DFT results

A neutral Sn vacancy (8-fold site) in In5Ga2Sn4 (C2/m, no. 12) (33-atom cell, μi = μi(pure element)) was studied in SOGGA (remark: doubtful: it includes the strain energy of another functional's geometry), where its formation energy equals 0.7 eV. Within DFT-r2SCAN, neutral interstitial B in V5Pd7 (C2/m, no. 12) (supercell size: 36 atoms, chemical potential limit: V-rich) (remark: doubtful) is found to have a formation energy of -0.6 eV. A neutral Pt vacancy (next to 4 Pt and 8 Ti) in Ti5Pt3 (Cmmm, no. 65) (supercell size: 32 atoms, chemical potential limit: Pt-rich) was studied in DFT-r2SCAN, where its formation energy equals 3.4 eV. Within DFT-r2SCAN, a neutral Pd vacancy (next to 10 Pd and 2 Ti) in TiPd8 (I4/mmm, no. 139) (supercell size: 27 atoms, chemical potential limit: Pd-rich) is found to have a formation energy of 1.4 eV. Within DFT-r2SCAN, a neutral Zn vacancy (site 1 of 3) in Cd3HgZn3S7 (R3m, no. 160) (42-atom cell, μi = μi(pure element)) is found to have a formation energy of 4.5 eV. Within DFT-r2SCAN, a neutral Ni vacancy (site 2 of 5) in CrNi14Ga (P4/mmm, no. 123) (32-atom cell, μi = μi(pure element)) is found to have a formation energy of 1.3 eV. Within DFT-r2SCAN, a neutral Al interstitial in Y3IrNi2Al3 (P31m, no. 157) (27-atom cell, μi = μi(pure element)) (remark: doubtful: a label or description may not fit the structure that was computed) is found to have a formation energy of 0.8 eV. A neutral Rh-on-Zn antisite in Rh2ZnB (P2_1/m, no. 11) (32-atom cell, μi = μi(pure element)) was studied in DFT-r2SCAN, where its formation energy equals 1.4 eV.